Calculated properties

compound	space group	system	functional	remark	result
amorphous-phase GeSe2	-	reaction Ge-Se + H2S → Ge-SH + H-Se of one molecule with one Ge-Se bond, with the unreacted molecule near a typical 2.36 Å bond between the Ge to be attacked (4 Se neighbors) and the leaving Se (2 Ge neighbors, bond angle 102°)	r²SCAN+rVV10	a learned potential made the glass	distance from the attacked Ge to the leaving Se 2.37 Å; distance from the attacked Ge to the molecule's S 3.28 Å; distance from the molecule's S to the transferred H 1.35 Å; distance from the leaving Se to the transferred H 4.02 Å
non-crystalline Ga-Zn oxide of metal composition Ga:Zn = 1:5	-	Zn atom (bonded to 4 O; 3.43 Å from the defect) at an O vacancy holding one H (charge +1; as H on metal; the missing O was bonded to 1 Ga and 3 Zn; nearest metals Zn at 1.7 Å, Zn at 2.1 Å, Zn at 2.2 Å, Ga at 3.0 Å and Zn at 3.4 Å)	LAK on r²SCAN geometries	such values missed their lab check; a learned potential made the glass	quadrupole coupling C_Q of ⁶⁷Zn 32.2 MHz
prereaction complex for the ligand exchange MoO2F2(g) + SiH(CH3)3(g) → MoH(O)2F(g) + SiF(CH3)3(g)	-	spin multiplicity 1	ωB97X-D3(BJ)	-	entropy at 298 K and 1 bar relative to the separated reactants -144.8 J/(mol K); total Hirshfeld charge on the first reactant's atoms -0.07 e
non-crystalline In-Zn oxide of metal composition In:Zn = 2:1	-	O atom (bonded to 3 In; 2.75 Å from the defect) at interstitial H (charge -1; as H on metal; nearest metals Zn at 1.7 Å, In at 2.1 Å, In at 3.0 Å, Zn at 3.3 Å and In at 3.9 Å)	LAK on r²SCAN geometries	such values missed their lab check; a learned potential made the glass; usually not the lowest form at this charge	quadrupole coupling C_Q of ¹⁷O 4.42 MHz
diamond cubic Si	Fd-3m	substitutional Se neighboring Ni in an interstitial position, net spin moment: 0 μB for charge +2, 1 μB for charge +1	hybrid DFT (HSE06)	other motions may carry the capture; such barriers missed their lab check, and real ones can be far lower	Marcus capture barrier (hole capture at charge +1) 0.82 eV
amorphous HfO2 with 6.7 F/nm²	-	ligand transfer F* + SiCl(CH3)3 → Cl* + SiF(CH3)3, which hands Cl to a top Hf atom (originally bonded to 5 F and 1 O), surface unit cell of 1.19 nm²	HSE06-D3(BJ)//r²SCAN+rVV10	r2SCAN+rVV10 missed its lab check on barriers; one patch of a glass that a learned potential made; the barrier may be largely the molecule's release from another site; the surface is metastable, as it has a lower form	activation barrier (from the adsorbed state) 1.12 eV; transition-state energy (relative to the separated reactants) 0.14 eV; reverse barrier (from the adsorbed products) 0.98 eV
a-In–Ga–Zn–O with cation ratio In:Ga:Zn = 1:3:2	-	O atom (bonded to 1 Ga and 2 Zn; 3.07 Å from the defect) at interstitial H (charge +1; as a hydroxyl; nearest metals Ga at 2.3 Å, Zn at 2.4 Å, Zn at 2.4 Å, Ga at 2.7 Å and Zn at 2.7 Å)	DFT (r2SCAN)	such values missed their lab check; a learned potential made the glass; the sign means little, as η is near 1	quadrupole coupling C_Q of ¹⁷O 3.08 MHz; field-gradient asymmetry η 0.97
H-covered Ge(001)-2×1	-	neutral S atom on Ge's site, 1.28 nm² cell	HSE06-D3(BJ)//r²SCAN+rVV10	r2SCAN+rVV10 missed its lab check	segregation energy from the ninth atomic layer to the second atomic layer (negative if favourable) -0.66 eV; segregation energy from the ninth atomic layer to the fourth atomic layer (between the dimer rows) (negative if favourable) -0.28 eV; segregation energy from the ninth atomic layer to the fourth atomic layer (under a dimer row) (negative if favourable) 0.01 eV; segregation energy from the ninth atomic layer to the sixth atomic layer (negative if favourable) 0.00 eV